{"formula": "adsorbed Ti cluster of size n = 4 on Mo(110)", "case": "adsorbed without reacting with the surface", "xc": "PBEsol", "remark": "the same calculation in r2SCAN+rVV10 missed its lab check", "energy of the heaped or upright form less the flat-lying form [eV]": 3.18}
{"formula": "a 5-atom Ti cluster on bare TiN(100)", "case": "unreacted with the surface", "xc": "r2SCAN+rVV10", "remark": "this method missed its lab check", "energy of the heaped or upright form less the flat-lying form [eV]": 0.33}
{"formula": "a 4-atom W cluster on monolayer WS2", "case": "unreacted with the surface", "xc": "r2SCAN+rVV10", "remark": "this method missed its lab check; rests on an intact structure that is metastable against reacting with the surface", "energy of the heaped or upright form less the flat-lying form [eV]": -1.13}
{"formula": "6-atom W nanocluster on ML h-BN", "case": "adsorbed without reacting with the surface", "xc": "rev-vdW-DF2", "remark": "the same calculation in r2SCAN+rVV10 missed its lab check", "energy of the heaped or upright form less the flat-lying form [eV]": -3.43}
{"formula": "magnesium cluster (n = 6) on a bare TaN(100) substrate in the distorted cubic phase", "case": "adsorbed without reacting with the surface", "xc": "RPBE", "remark": "the same calculation in r2SCAN+rVV10 missed its lab check; a larger cell may hold a lower, longer shape; the heaped form may be barely stable, or a saddle; a soft, vacancy-free slab, unlike the real crystal", "energy of the heaped or upright form less the flat-lying form [eV]": 0.67}
{"formula": "adsorbed Ni cluster of size n = 6 on Ag(111)", "case": "adsorbed without reacting with the surface", "xc": "RPBE", "remark": "the same calculation in r2SCAN+rVV10 missed its lab check; the program warned about an electronic state", "energy of the heaped or upright form less the flat-lying form [eV]": 0.01}
{"formula": "Cu_2/H:Si(100)-(2×1), each dimer atom singly H-capped", "case": "adsorbed without reacting with the surface", "xc": "rev-vdW-DF2", "remark": "the same calculation in r2SCAN+rVV10 missed its lab check; an atom lies within the surface", "energy of the heaped or upright form less the flat-lying form [eV]": 0.33}
{"formula": "Ag_4 cluster on the clean AlN(10-10) surface", "case": "adsorbed without reacting with the surface", "xc": "rev-vdW-DF2", "remark": "the same calculation in r2SCAN+rVV10 missed its lab check", "energy of the heaped or upright form less the flat-lying form [eV]": 0.39}
{"formula": "Au6 cluster adsorbed on the clean (-111) surface of monoclinic HfO₂", "case": "adsorbed without reacting with the surface", "xc": "HSE06+D3(BJ)//r2SCAN+rVV10", "remark": "the same calculation in r2SCAN+rVV10 missed its lab check; rests on an intact structure that is metastable against reacting with the surface; the flat form isn't level", "energy of the heaped or upright form less the flat-lying form [eV]": -0.32}
{"formula": "supported Al_4 cluster on a single layer of MoS₂", "case": "adsorbed without reacting with the surface", "xc": "HSE06+D3(BJ)//r2SCAN+rVV10", "remark": "the same calculation in r2SCAN+rVV10 missed its lab check", "energy of the heaped or upright form less the flat-lying form [eV]": 0.72}
{"formula": "3-atom In cluster on Ru(0001), with a full layer of H in fcc hollows", "case": "adsorbed without reacting with the surface", "xc": "r2SCAN+rVV10", "remark": "this method missed its lab check", "energy of the heaped or upright form less the flat-lying form [eV]": 0.74}
{"formula": "Ti_4 cluster on the clean MgO(100) surface", "case": "adsorbed without reacting with the surface", "xc": "rev-vdW-DF2", "remark": "the same calculation in r2SCAN+rVV10 missed its lab check", "energy of the heaped or upright form less the flat-lying form [eV]": 1.03}
{"formula": "Rh_5 cluster on the clean α-MoO₃(010) surface", "case": "adsorbed without reacting with the surface", "xc": "r2SCAN+rVV10", "remark": "this method missed its lab check; an atom lies within the surface", "energy of the heaped or upright form less the flat-lying form [eV]": -0.41}
{"formula": "Pt_4 cluster on the clean α-Al₂O₃(0001) surface", "case": "adsorbed without reacting with the surface", "xc": "PBEsol", "remark": "the same calculation in r2SCAN+rVV10 missed its lab check; the flat form isn't level", "energy of the heaped or upright form less the flat-lying form [eV]": 0.60}
{"formula": "a 4-atom Ag cluster on bare GaN(10-10)", "case": "unreacted with the surface", "xc": "PBEsol", "remark": "the same calculation in r2SCAN+rVV10 missed its lab check", "energy of the heaped or upright form less the flat-lying form [eV]": 0.39}
{"formula": "a 3-atom Ag cluster on α-cristobalite SiO2(101) with 4.9 F per nm²", "case": "unreacted with the surface", "xc": "PBEsol", "remark": "the same calculation in r2SCAN+rVV10 missed its lab check", "energy of the heaped or upright form less the flat-lying form [eV]": -0.01}